Within r²SCAN+rVV10, P21/c HfO2(11-1) on P-4m2 InGaSb2(100) [zincblende (110)] is found to have a work of separation of 0.440 J/m², a shortest distance across of 1.92 Å and an interface dipole of 0.101 eV.
an InGaSb₂ (100) [zincblende (110)]/CdTe (110) junction was studied in r²SCAN+rVV10, where its work of separation equals 0.917 J/m², its shortest distance across equals 2.71 Å and its interface dipole equals -0.0372 eV.
a NaCl (100)/LaOF (001) junction was studied in r²SCAN+rVV10, where its work of separation equals 0.866 J/m², its shortest distance across equals 2.14 Å and its interface dipole equals -1.52 eV.
P-3m1 CaO2H2(0001) on P63/mmc MoS2(0001) was studied in r²SCAN+rVV10, where its work of separation equals 0.247 J/m², its shortest distance across equals 2.47 Å and its interface dipole equals -0.177 eV.